1. ZrRhPdAu (Pmmm, No. 47): DFT-r2SCAN interband contribution to ε2 at 0.5 eV 4.5, interband contribution to ε2 at 0.75 eV 7.5, interband contribution to ε2 at 1 eV 13, interband contribution to ε2 at 1.25 eV 18, interband contribution to ε2 at 1.5 eV 23, interband contribution to ε2 at 2 eV 43
2. Ti2NbZnC (P4/mmm, No. 123): DFT-r2SCAN heat of formation -0.44 eV/atom
3. ScZrPd2 (P4/mmm, No. 123): DFT-r2SCAN width of the hyperbolic frequency range 0.00 eV, mean imaginary part of the interband dielectric function from 800 to 2500 nm 22
4. CuSe2Cl (P21/c): r²SCAN+rVV10 elastic constant C46 1.8 GPa